Simulation summary

[WC] tantalum niobium nitride TaNb₂N₃ (P6̄2m, hexagonal): cell volume per atom = 10.8 A^3/atom